Simulation summary

SrTiGe2O7 (space group C2) / DFT (r2SCAN) / elastic constant (C46): 11.6 GPa
orthorhombic GaHo3O6 (space group Cmc21, orthorhombic) / DFT (r2SCAN) / elastic constant (C11): 283 GPa / elastic constant (C12): 86.9 GPa / elastic constant (C13): 99.0 GPa / elastic constant (C22): 268 GPa / elastic constant (C23): 97.0 GPa / elastic constant (C33): 330 GPa
NaMg4V3O12 (space group I-42d) / DFT (r2SCAN) / elastic constant (C11): 210 GPa / elastic constant (C12): 94.2 GPa / elastic constant (C13): 81.0 GPa / elastic constant (C33): 149 GPa / elastic constant (C44): 61.5 GPa / elastic constant (C66): 65.2 GPa
monoclinic TiPb3O5 (space group P21, monoclinic) / DFT (r2SCAN) / elastic constant (C11): 50.7 GPa / elastic constant (C12): 17.5 GPa / elastic constant (C13): 6.8 GPa / elastic constant (C22): 41.8 GPa / elastic constant (C23): 12.2 GPa / elastic constant (C33): 62.0 GPa
monoclinic PtP2S6 (space group C2, monoclinic) / r2SCAN+rVV10 and r2SCAN / elastic constant (C11): 116 GPa / elastic constant (C12): 31.1 GPa / elastic constant (C13): 5.7 GPa / elastic constant (C22): 117 GPa / elastic constant (C23): 6.0 GPa / elastic constant (C33): 34.7 GPa
monoclinic TeSe5 (space group C2, monoclinic) / r2SCAN+rVV10 and r2SCAN / elastic constant (C11): 22.9 GPa / elastic constant (C12): 9.4 GPa / elastic constant (C13): 22.8 GPa / elastic constant (C22): 25.2 GPa / elastic constant (C23): 21.5 GPa / elastic constant (C33): 84.4 GPa
Ca2ZnP2 (space group Cmc21) / DFT (r2SCAN) / elastic constant (C11): 141 GPa / elastic constant (C12): 37.2 GPa / elastic constant (C13): 33.0 GPa / elastic constant (C22): 100 GPa / elastic constant (C23): 40.4 GPa / elastic constant (C33): 78.4 GPa
Sr2MnZrS5 (space group Cmc21) / r2SCAN and PBEsol+U / elastic constant (C11): 112 GPa / elastic constant (C12): 27.2 GPa / elastic constant (C13): 25.4 GPa / elastic constant (C22): 77.5 GPa / elastic constant (C23): 33.8 GPa / elastic constant (C33): 50.6 GPa